First-principles data

According to r2SCAN meta-GGA, tricopper silicide (Pmm2) has a density of states within about 0.2 eV of the Fermi level of 0.247 states/eV per atom and a mean Fermi velocity of 9.362 10⁵ m/s.

At the DFT (PBEsol) level, Ir1 Mo4 Pt3 (Cmm2) shows a density of states within about 0.2 eV of the Fermi level of 0.571 states/eV per atom, a shear modulus (Hill average) of 177.8 GPa, a Young's modulus (Hill average) of 448.8 GPa, a Poisson's ratio (Hill average) of 0.262, a longitudinal speed of sound in a polycrystal of 5.815 km/s and a transverse speed of sound in a polycrystal of 3.300 km/s.

According to HISS+SOC, C3 Si1 Ti4 (Pmm2) has a density of states within about 0.2 eV of the Fermi level of 0.154 states/eV per atom.

According to BEEF-vdW, Os1 Rh2 Ta1 (P4/mmm) has a density of states within about 0.2 eV of the Fermi level of 0.769 states/eV per atom and a mean Fermi velocity of 4.672 10⁵ m/s.

At the TPSS level, NiAs-type PtSn (P63/mmc) shows a density of states within about 0.2 eV of the Fermi level of 0.370 states/eV per atom and a mean Fermi velocity of 9.669 10⁵ m/s.

At the optB88-vdW level, B2 Fe1 Re1 (Amm2) shows a density of states within about 0.2 eV of the Fermi level of 0.615 states/eV per atom, a mean Fermi velocity of 3.313 10⁵ m/s, a spin polarisation near the Fermi level of -39.88 % and a largest spin moment on one atom of 1.475 μB.

According to rev-vdW-DF2, Co1 Ge2 Ir1 Lu1 (I-4m2) ((001) biaxial strain, ε∥ = +1.5%, ε⊥ = 0) has a density of states within about 0.2 eV of the Fermi level of 0.505 states/eV per atom, an energy relative to the unstrained cell of 7.521 meV/atom and a mean in-plane stress, positive in tension of 4.531 GPa.

According to SG4, Al4 La4 S1 Se1 (C2/m) has a density of states within about 0.2 eV of the Fermi level of 0.386 states/eV per atom.